## Zn-substituted GaAlAs2 (P-4m2, 3.12% of Ga atoms replaced, dopant density 3.4×10²⁰ cm⁻³), ordered alloy, periodic array of neutral dopants, at the undoped r2SCAN lattice, no spin-orbit coupling
TASK on r2SCAN geometries results
remark: not checked against measurements
valence band maximum relative to the Fermi level in the undoped crystal with the same hole density and a uniform neutralising background: 0.126 eV